| formula | symmetry | case | functional | remark | result |
|---|---|---|---|---|---|
| β-Si3N4(0001) with 6.0 OH and 6.0 NH per nm², after adsorbing 5.3 HCl per nm² | - | 1.50 nm² cell | r2SCAN+rVV10 | a rebuilt layer, which a real surface needn't reach; the starting surface has a lower form | mean Bader charge (added H bonded to 1 N) 0.47 e; mean H-N bond length (added H bonded to 1 N) 1.031 Å |
| a-In–Ga–Zn–O with cation ratio In:Ga:Zn = 2:2:1 | - | O atom (bonded to 3 In and 1 Ga; 3.87 Å from the defect) at interstitial H (charge -1; as a hydroxyl; nearest metals In at 2.6 Å, Ga at 2.7 Å, In at 2.8 Å, Ga at 2.8 Å and In at 2.8 Å) | HSE06 on r2SCAN geometries | such values missed their lab check; a learned potential made the glass; metals trap two of the electrons, and in HSE06 such forms are almost never as stable as charge +1; includes a lasting rearrangement of the glass | quadrupole coupling C_Q of ¹⁷O 2.99 MHz |
| amorphous In-Zn mixed oxide with a molar In-to-Zn ratio of 1:5 | - | O atom (bonded to 2 In and 1 Zn; 3.83 Å from the defect) at interstitial H (charge -1; as H on metal; nearest metals In at 1.8 Å, Zn at 2.7 Å, In at 2.8 Å, Zn at 2.9 Å and Zn at 2.9 Å) | r2SCAN | not checked against measurements; a learned potential made the glass; usually not the lowest form at this charge; includes a lasting rearrangement of the glass; without the cell's charged background, about 0.2 eV higher per unit of positive charge; with the core hole its sign may differ | initial-state O 1s binding-energy shift (relative to its element's mean in the defect-free film) -0.49 eV; initial-state O 1s binding-energy shift (relative to the same atom without the defect) -0.02 eV |
| monoclinic HfO2 | - | Hf-site Ba next to a vacant O site, O site with 3 Hf ligands, mean bond length 2.08 Å, net spin moment 0 μB when the charge is -2 and 1 μB when it is -3 | r2SCAN | one charge would lose its carrier to a band; this method missed its lab check | transition level above valence band (-2/-3) 4.74 eV; transition level below conduction band (-2/-3) -0.16 eV |
| Si(100)(2×1)-H, one H per dimer atom, with F substituted for H at 6.8 nm⁻² | - | one impact of a neutral 25 eV Ar atom, at normal incidence onto a 0 K slab, aimed 0.1 Å from the highest Si, flight line 0.59 Å from F (height 1.5 Å above the top) and 0.10 Å from Si (at the top) | r2SCAN molecular dynamics | one trajectory, not a mean | kinetic energy of the atoms that stay (at the run's end, after 388 fs) 6.67 eV; gain in potential energy (at the run's end, after 388 fs) 9.54 eV; energy carried off by the damping that stands for the surrounding solid (at the run's end, after 388 fs) 8.00 eV |
| one S atom on free-standing pristine monolayer 1H-MoS2 | - | - | r2SCAN+rVV10 | bonds of the sheet break open; the guest pulls one of the sheet's atoms from its place; the atom probably desorbs more easily than it passes; changing places with one of the sheet's atoms may be far easier | zero-point correction to the barrier to pass through the sheet from where it lands 0.02 eV |
| amorphous Ga-Zn mixed oxide with a molar Ga-to-Zn ratio of 5:1 | - | Ga atom (bonded to 4 O; 3.96 Å from the defect) at interstitial H (charge -1; as H on metal; nearest metals Ga at 1.5 Å, Zn at 2.0 Å, Ga at 3.0 Å, Ga at 3.3 Å and Ga at 3.3 Å) | HSE06 on r2SCAN geometries | such values missed their lab check; a learned potential made the glass; usually not the lowest form at this charge; includes a lasting rearrangement of the glass | quadrupole coupling C_Q of ⁷¹Ga 16.7 MHz |
| NTi | Fm-3m | randomly distributed Ru_Ti substitutional defects, 2.9 defects per 100 lattice sites, i.e. 6% of the Ti sublattice | r2SCAN on PBEsol geometries | - | density of states at the Fermi level 0.40 states/(eV atom) |
| cubic AlP | - | Al-site Sc, Δμi = 0 for all elements, relative to the elemental phases | HSE06 | a hybrid suits this metal reservoir poorly; not checked against measurements | formation energy with Fermi level in mid gap -0.33 eV; most stable charge with Fermi level in mid gap 0.00 e; formation energy with Fermi level at valence band top (charge 0) -0.33 eV |
| wurtzite AlN | P63mc | Ir on Al's site, net spin 3 μB at charge -1 and 2 μB at charge -2 | HISS | - | mass-weighted displacement ΔQ between the charge states (-1/-2) 5.05 amu^½ Å; largest displacement of an atom between the charge states (-1/-2) 0.34 Å |
| Co | Fm-3m | interstitial Ar, ferromagnetic, most stable site, Ar next to 4 Co | RPBE | rough, from a coarse k-mesh | relaxation volume 26.2 Å³ |
| (111) surface of germanium with every outermost atom terminated by a single hydrogen atom | - | etch step (*Ge)GeH(OH)2 + H2O(g) → *GeH + GeH(OH)3(g) (H2O breaking the last Ge-Ge back bond), A_cell = 1.25 nm² | HSE06-D3(BJ)//r2SCAN+rVV10 with a ωB97M-V cluster correction | not checked against measurements | adsorption energy before reaction (negative if bound) -0.39 eV; reaction energy (from the separated reactants to the separated products) 0.32 eV; reaction energy (from the separated reactants to the adsorbed products, before desorption) 0.05 eV; desorption energy of the gaseous product 0.27 eV |
| V_O near the interface of orthorhombic HfO2 with its (100) face on amorphous SiO2 | - | 0.3 Å into the orthorhombic HfO2 from interface 1, at a site bonded to 2 Hf + 1 Si, Fermi level at the VBM of orthorhombic HfO2, against O2 molecules | HISS | one site in one model; includes a wider rearrangement of the stack; not checked against measurements | formation energy (charge +1) 2.33 eV |
| ordered Ga0.125Al0.875N | Cm | Al-site Nb, atomically ordered alloy, substitution at the 4b Wyckoff site, 4 neighbouring N atoms, average site–N distance 1.89 Å | HSE06 | less sure for a partly filled d or f shell; a charge may not be stable; the host's gap may be too narrow | transition level above valence band (0/-1) 5.12 eV; transition level below conduction band (0/-1) 0.10 eV |
| amorphous In-Zn mixed oxide with a molar In-to-Zn ratio of 2:1 | - | O atom (bonded to 3 In and 1 Zn; 2.86 Å from the defect) at an O vacancy holding one H (charge +1; as H on metal; the missing O was bonded to 3 In and 1 Zn; nearest metals In at 2.0 Å, Zn at 2.2 Å, In at 2.2 Å, In at 2.7 Å and Zn at 3.3 Å) | r2SCAN | such values missed their lab check; a learned potential made the glass | quadrupole coupling C_Q of ¹⁷O -2.43 MHz; field-gradient asymmetry η 0.47 |
| amorphous In-Zn mixed oxide with a molar In-to-Zn ratio of 1:2 | - | O atom (bonded to 2 In and 2 Zn; 3.29 Å from the defect) at an O vacancy (charge 0; the missing O was bonded to 2 In and 2 Zn; nearest metals In at 1.7 Å, Zn at 2.1 Å, Zn at 2.4 Å, In at 2.6 Å and Zn at 3.2 Å) | r2SCAN | not checked against measurements; a learned potential made the glass; it may ionize in a larger cell; with the core hole its sign may differ | initial-state O 1s binding-energy shift (relative to its element's mean in the defect-free film) 0.00 eV; initial-state O 1s binding-energy shift (relative to the same atom without the defect) 0.14 eV |
| rutile GeO2 | - | Ge-site As next to Ge-site As, q = 0 | r2SCAN | - | Bader charge of O (mean over 2 atoms 1.3 Å from the defect's centre) -1.21 e; Bader charge of O (mean over 2 atoms 2.4 Å from the defect's centre) -1.25 e; Bader charge of O (mean over 2 atoms 2.5 Å from the defect's centre) -1.25 e; Bader charge of O (mean over 2 atoms 3.1 Å from the defect's centre) -1.24 e; Bader charge of O (mean over 2 atoms 3.2 Å from the defect's centre) -1.26 e; Bader charge of O (mean over 2 atoms 3.6 Å from the defect's centre) -1.29 e |
| ferroelectric o-phase (Pca21) Hf0.5Zr0.5O2 (001) layer between two grounded Ta-terminated TaN (111) contacts | - | 8 cation planes thick, ordered alloy, rock-salt TaN strained to fit the film, abrupt single-domain model, polarization counted from cubic fluorite, with 1/2 O added and 1/2 H added for each outermost cation at its top interface, polarized toward the top interface, at the interface that the polarization points toward | r2SCAN+rVV10 | not checked against measurements; an electrode reconstructed | areal density of contacts from the film's Zr to the electrode's Ta 13.9 per nm²; shortest length of contacts from the film's Zr to the electrode's Ta 3.12 Å; mean length of contacts from the film's Zr to the electrode's Ta 3.41 Å; areal density of contacts from the film's Hf to the electrode's Ta 11.4 per nm²; shortest length of contacts from the film's Hf to the electrode's Ta 3.13 Å; mean length of contacts from the film's Hf to the electrode's Ta 3.33 Å |
| amorphous Ga-Zn oxide (Ga:Zn = 2:1) | - | Ga atom (with a share of the trapped electrons; neighbours O at 1.88, 1.91 and 2.04 Å; nearest metal Zn at 2.37 Å; 5.64 Å from the defect) at interstitial H (charge -1; as a hydroxyl; nearest metals Ga at 2.4 Å, Ga at 2.4 Å, Ga at 2.6 Å, Ga at 2.9 Å and Ga at 3.0 Å) | LAK on r2SCAN geometries | such values missed their lab check; a learned potential made the glass; metals trap two of the electrons; includes a lasting rearrangement of the glass | quadrupole coupling C_Q of ⁷¹Ga -30.6 MHz; field-gradient asymmetry η 0.65 |
| amorphous Ga-Zn mixed oxide with a molar Ga-to-Zn ratio of 1:1 | - | O atom (of those within 4 Å) whose 1s level changes most at an O vacancy (charge 0) | r2SCAN | such values missed their lab check; a learned potential made the glass; some sites include a lasting rearrangement of the glass | size of the quadrupole coupling C_Q of ¹⁷O (mean over 32 sites) 4.23 MHz; size of the quadrupole coupling C_Q of ¹⁷O (lowest of 32 sites) 1.46 MHz; size of the quadrupole coupling C_Q of ¹⁷O (highest of 32 sites) 6.36 MHz; scatter (1σ) of the size of the quadrupole coupling C_Q of ¹⁷O (over 32 sites) 1.45 MHz; size of the quadrupole coupling C_Q of ¹⁷O (mean over the 10 sites where it's bonded to 2 Ga and 1 Zn) 5.08 MHz; size of the quadrupole coupling C_Q of ¹⁷O (mean over the 6 sites where it's bonded to 2 Ga and 2 Zn) 2.33 MHz |
| dissociation of [Pd(CH3N5)(OH)(H2O)2]⁺ into [Pd(CH2N5)(OH)(H2O)2] and H⁺ in aqueous solution | - | ligand, in any protonation state: 5-aminotetrazolate | DLPNO-CCSD(T)/CBS//B3LYP-D4 plus ωB97M-V/SMD solvation with no outer waters and a literature proton hydration energy | the same calculation in ωB97M-V/SMD missed its lab check; the method's mean absolute error on like measurements is 4.4 log units | pKa at 25 °C 2.8 |
| isolated Sn atom dissolved interstitially in an amorphous Si-rich SiN:H dielectric (H atomic fraction 13%) | - | q = 0 e, averaged over the simulation cells | HSE06 on r2SCAN geometries | not checked against measurements; the glass is a bond-switching model; a lower path may be missing | barrier to migrate 10 Å from its lowest site 4.64 eV |
| lithium and aluminum co-doped ZnO, hexagonal BN-like polymorph with planarity enforced, 8.33% and 8.33% of cation sites respectively | - | fully relaxed, single Zn40Li4Al4O48 SQS | HSE06 on r2SCAN+rVV10 geometries | not checked against measurements | highest filled level relative to the wurtzite phase's (aligned at the anions) -0.06 eV; lowest empty level relative to the wurtzite phase's (aligned at the anions) 0.08 eV |
| reaction Mo((CH3)3CN)2(N(CH3)2)* → Mo((CH3)3CN)(N(CH3)2)* + (CH3)3CN* on Mo/Si-terminated tetragonal MoSi2(110) | - | - | r2SCAN+rVV10//rev-vdW-DF2 | the same calculation in rev-vdW-DF2 missed its lab check; the saddle has no imaginary mode on a rigid slab | activation barrier from the adsorbed reactant 0.66 eV |
| bixbyite O3Y2 | - | Y-site Hf next to O-site N, charge -1, C1 symmetry, atom: the defect's N, with 1 Hf, 3 Y and 1 O as neighbours | r2SCAN | - | on-site force constant (stiffest axis, with all other atoms held) 23.0 eV/Å²; on-site force constant (middle axis, with all other atoms held) 10.3 eV/Å²; on-site force constant (softest axis, with all other atoms held) 9.95 eV/Å² |
| formation of WF5 and GeH3F from WF6 and GeH3 via gas-phase abstraction | - | - | CCSD(T)//ωB97X-D3(BJ) | the same calculation in ωB97M-V missed its lab check on transition metals' reaction enthalpies; strong spin-orbit coupling is left out | reaction enthalpy at 298 K -33.7 kJ/mol |
| antiferrodistortive O3SrTi | - | Ti-site Cr, M_tot = 1 μ_B at q = +1, M_tot = 2 μ_B at q = 0 | r2SCAN | the carrier changes its orbital on the way; depends on the cell's size; may include a distortion of the host itself; such barriers missed their lab check, and real ones can be far lower | classical capture barrier from the configuration-coordinate curves (electron capture at charge +1) 0.10 eV; Marcus capture barrier (electron capture at charge +1) 0.12 eV; Marcus capture barrier (hole capture at charge 0) 0.01 eV |
| the aqueous cleavage of the Si-Ge bond of Si(GeH3)(OH)2-GeH3 (a cluster model of SiGe) by HF | - | 4 further explicit waters, etchant at 1 mol/L, associative path | ωB97M-V/SMD//B3LYP-D4 | this method missed its lab check | Gibbs energy of the reactant complex relative to the separated reactants (25 °C) 22.2 kJ/mol; Gibbs energy of the first transition state relative to the separated reactants (Si-F forms and 3 H transfers, 25 °C) 52.8 kJ/mol; Gibbs energy of the first intermediate relative to the separated reactants (adduct, 25 °C) 44.2 kJ/mol; Gibbs energy of the second transition state relative to the separated reactants (Si-Ge breaks, 25 °C) 49.8 kJ/mol; Gibbs energy of the second intermediate relative to the separated reactants (with the bond broken and a new group on the center, 25 °C) 35.5 kJ/mol; Gibbs energy of the product complex relative to the separated reactants (25 °C) -94.3 kJ/mol |
| the aqueous cleavage of the Si-N bond of Si(OH)F2-NHSiH3 (a cluster model of silicon nitride) by H3PO4 with H3O⁺ | - | 3 further explicit waters, etchant at 1 mol/L, its parts already together, associative path | ωB97M-V/SMD//B3LYP-D4 | this method missed its lab check; the change with temperature is unreliable; ωB97M-V's Si-N barriers are far below those from measured etch rates | Gibbs energy barrier at 80 °C (largest rise from the reactants or any minimum reached first) 62.9 kJ/mol; log10 of the Eyring rate per bond in s⁻¹ (80 °C, 1 mol/L of preassociated etchant) 3.6; Gibbs energy barrier at 160 °C (largest rise from the reactants or any minimum reached first) 80.7 kJ/mol; log10 of the Eyring rate per bond in s⁻¹ (160 °C, 1 mol/L of preassociated etchant) 3.2 |
| clean β2(2×4)-reconstructed InAs(001) | - | reaction Si2H6(g) → SiH3* + SiH3* (dissociative adsorption; SiH3 goes to the In atom and SiH3 to the As atom) at a threefold atom at the trench's edge and the dimer atom that it bears (bare In and bare As), in-plane supercell area 2.96 nm² | r2SCAN+rVV10 | not checked against measurements | adsorption energy before reaction (negative if bound) -0.57 eV; reaction energy (from the separated reactants to the product, at the best site found) -0.95 eV |
| Ti diffusion along the Σ11 (332)[1-10] symmetric tilt grain boundary in fcc Al | - | - | r2SCAN | this method missed its lab check; may depend on the cell's width | activation energy in the easiest direction minus the bulk's -0.62 eV; activation energy in the easiest direction minus the bulk's, plus the segregation energy -0.72 eV |
| hydroxylated m-ZrO2(-111) slab with 4.5 bridge-bonded OH per nm² of surface | - | surface Zr atom (bonded to 6 O, and to F of the adsorbate; 1.6 Å below the adsorbate-free surface's top heavy atom) beside intact adsorbed octafluorocyclobutane, surface concentration Γ = 0.75 nm⁻² | r2SCAN ΔSCF on r2SCAN+rVV10 geometries | its lab check passed, but had no case like this; less sure for a transition metal in a compound | core-level Zr 3d5/2 binding-energy shift (relative to the substrate's own line) -0.23 eV; initial-state part of the Zr 3d5/2 shift (relative to the substrate's own line) -0.33 eV; final-state (screening) part of the Zr 3d5/2 shift (relative to the substrate's own line) 0.10 eV |